Computed values

Crystal  Symmetry  Case  Functional  Calculated band gap Eg [eV]
Ni3Al4  C2/m  +2% uniaxial strain along [010]  r2SCAN  0.00
MoN₆Ti₅  C2/m, #12  -3.6% uniaxial deformation along [001], cell otherwise fixed  WC  0.00
K2PtC2  P-3m1  -  HSE06  1.61
HfTi3N4  R-3m  -1% uniaxial strain along [0001]  PBEsol  0.00